Computed values

Q: What does rev-vdW-DF2 give for CH3CHI* on tmm-precovered Ru(0001) (2.9 tmm/nm²) (1.02 nm² cell, tmm: trimethylenemethane)?
A: The minimum bond length from adsorbed-species carbon to surface ruthenium is 2.15 Å, the minimum bond length from adsorbed-species iodine to surface ruthenium is 2.68 Å, the C-H bond length of the adsorbed species is 1.10 Å, the C–C bond length in the adsorbate is 1.52 Å and the C-I bond length of the adsorbed species is 2.22 Å.

Q: What does rev-vdW-DF2 give for dmbd adsorbed on Al/Ru-terminated RuAl(110) (dmbd: 2,3-dimethylbutadiene)?
A: The minimum bond length from adsorbed-species carbon to surface ruthenium is 2.23 Å and the largest C-C bond length inside the adsorbate is 1.52 Å.